clean cobalt (0001) surface, ordered monolayer of the phosphonic acid C10H6F17O3P (R-PO(OH)2 → RPO3* + H2, R = 1H,1H,2H,2H-perfluorodecyl), 1-molecule cell, 2.72 molecules/nm² | BEEF-vdW on rev-vdW-DF2 geometries (remark: this kind of calculation missed its lab check; such changes were mostly too negative) | work function shift ΔΦ on coating: 0.91 eV